DFT results

Q: What does PET-MAD-S 1.6 (machine-learned potential) give for HfWN [Cm]?
A: The incompressibility is 264 GPa.